Simulation summary

| formula | space group | system | functional | remark | result |
|---|---|---|---|---|---|
| gas-phase silylation reaction TaI5 + SiHCl3 → Ta(SiCl3)I4 + HI | - | - | r2SCAN-D4//ωB97X-D3(BJ) | not checked against measurements | ΔH‡(298 K) relative to separated reactants on the singlet surface 113.3 kJ/mol |
| melt-quenched amorphous InGaZnO4 (quench rate 3 K/ps) | - | O atom (bonded to 2 Ga and 1 Zn; 2.90 Å from the defect) at an O vacancy with one H 3.6 Å away (charge -1; as H on metal; the missing O was bonded to 2 In and 1 Zn; the metals nearest to the vacant site are Zn at 1.4 Å, Ga at 1.5 Å, In at 2.4 Å, Zn at 2.9 Å and Zn at 3.5 Å) | r2SCAN | such values missed their lab check; a learned potential made the glass; metals trap two of the electrons, and in HSE06 such forms are almost never as stable as charge +1 | C_Q(¹⁷O) 3.99 MHz; EFG asymmetry parameter η 0.58 |
| the reaction OOH* → OH* + O* on Pt(111) | - | - | r2SCAN+rVV10//rev-vdW-DF2 | the same calculation in rev-vdW-DF2 missed its lab check; no saddle was found on the path; the top lies below the separated reactants or products | top of the proposed energy profile, referenced to the adsorbed reactant -0.01 eV |
| amorphous In-Ga-Zn oxide (In:Ga:Zn = 1:2:1) | - | O atom (bonded to 2 In, 1 Ga and 1 Zn; 2.91 Å from the defect) at an O vacancy holding one H (charge -1; as H on metal; the missing O was bonded to 1 In and 2 Zn; nearest metals Zn at 1.7 Å, Zn at 1.9 Å, In at 2.3 Å, Ga at 3.3 Å and Ga at 3.7 Å) | LAK on r2SCAN geometries | such values missed their lab check; a learned potential made the glass; metals trap two of the electrons, and in HSE06 such forms are almost never as stable as charge +1 | C_Q(¹⁷O) 1.80 MHz |
| the reaction Al(acac)(CH3)2* → Al(acac)(CH3)* + CH3* on Al-terminated Ni2Al3(10-11) | - | acac: acetylacetonate | RPBE//rev-vdW-DF2 | - | activation barrier relative to the adsorbed reactant 0.40 eV; transition-state energy relative to the gas-phase reactant -0.47 eV |
| an As vacancy near the interface of Al2O3 on In-terminated InAs(001) | - | 8.2 Å into the InAs from interface 2, the lower cation-terminated (001) face of InAs against Al2O3, at a site bonded to 4 In, Fermi level at the VBM of InAs, against grey As | r2SCAN | one site in one model; a charge may be bound only by the small cell; not checked against measurements | E_f (q = -2) 4.16 eV |
| RuTi | Pm-3m | vacancy-mediated migration of Na, on Ti's site, paired with a vacancy of Ti | RPBE on r2SCAN geometries | the same calculation in r2SCAN missed its lab check; may not be converged with the cell's size; an upper bound | activation energy of diffusion at a fixed vacancy concentration 2.71 eV |
| a parallel bilayer of CdI2-type CaBr2 in AbC BcA stacking | - | sites lettered from the bottom, anions in capitals | LDA | not checked against measurements | relative energy with respect to AbC AbC stacking -1.26 meV per unit cell; van der Waals gap (distance between facing atomic planes) 2.985 angstrom; interlayer shear mode frequency in the rigid-layer approximation 16.3 cm-1; layer-breathing phonon frequency with the layers treated as rigid 31.7 cm-1 |
| bixbyite Y2O3 | - | H interstitial defect neighboring an O self-interstitial (H_{i}–O_{i}), charge 0, spin 1/2, about C1 symmetry, nucleus: Y with 7 O at 2.25 to 2.38 Å, 2.26 Å from the atom with the most spin | HSE06 | this charge is never the stable one; the isotropic part lacks core polarization | isotropic part of the ⁸⁹Y hyperfine tensor 8.36 MHz; ⁸⁹Y dipolar hyperfine coupling constant T (A∥ = A_iso + 2T) -0.49 MHz |
| N vacancy near the Si3N4/GaN interface, polar faces of GaN | - | 2.2 Å into the amorphous Si3N4 from interface 2, the N face, (000-1), of GaN against Si3N4, at a site bonded to 3 Si | HISS | one site in one model; a nearby site is lower; a lower state of another sort isn't counted; its rebonding leaves an atom further out short of a bond; not converged with the cell's size; the same calculation in HSE06 missed its lab check | Et − Ev (+3/+1), GaN 1.83 eV |
| pristine MgO(100) | - | C atom (bonded to 3 H and C; one of 3 alike) of intact adsorbed AlEt3, coverage 0.71 per nm² | r2SCAN on r2SCAN+rVV10 geometries | - | net Bader charge of the carbon atom in the ground state 0.09 e; Bader charge of C with the core hole (hole charge included) -1.06 e; change in adsorbate Bader electron population from the ground state to the core-hole state (overestimates electron transfer) 0.10; max–min spread in initial-state C 1s chemical shifts among like atoms 0.13 eV |
| Sr in place of Hf at the head-to-tail 90° domain wall on (011) in polar orthorhombic (Pca21) HfO2 | - | a twin that exchanges b and c, by the operation (a,c,b), charge -2, defect at (0, 0, 0) of the non-polar parent's cell, one defect per 74 Å² of wall, wall moving with oxygen staying in its cation tetrahedron | r2SCAN+rVV10 | not checked against measurements | intrinsic domain-wall motion barrier (no defect) for the same wall area 0.069 eV |
| ZrC | Fm-3m | vacancy-mediated migration of Mn, on C's site, paired with a vacancy of C | PBEsol on r2SCAN geometries | the same calculation in r2SCAN missed its lab check; a lower path may be missing | activation energy of diffusion at a fixed vacancy concentration 1.50 eV |
| gaseous MoO2(CH3C(O)O)Cl | - | - | ωB97X-D3(BJ) | - | electric dipole moment 5.02 D |
| OH-terminated α-Al2O3(0001) with 15.3 bridging OH nm⁻² | - | band of the C-C stretch of CH2 bonded to C and Ru (mixed with the umbrella of CH3 bonded to C; scissor of CH2 bonded to C and Ru; the higher in wavenumber of 2 such; one mode per cell) at the reacting site after the step Ru(dmbd)(CO)3 → Ru(dmbd)(CO)2* + CO (dmbd = 2,3-dimethylbutadiene), 1.4 nm² cell | PBEsol | such values missed their lab check in r2SCAN+rVV10; the product may have lower forms | harmonic vibrational frequency 1298 cm-1 |
| ordered Hf0.5Zr0.5O2 | P-1 | Hf-site Pd (Pd_{Hf}), an ordered alloy | DD-RSH-CAM | - | nearest-neighbour distance dNN of Pd (neighbour: O), charge 0 1.91 angstrom; Pd off-site displacement, q = 0 0.30 angstrom; nearest-neighbour distance dNN of Pd (neighbour: O), charge -1 1.95 angstrom; Pd off-site displacement, q = -1 0.30 angstrom; nearest-neighbour distance dNN of Pd (neighbour: O), charge -2 1.95 angstrom; Pd off-site displacement, q = -2 0.80 angstrom |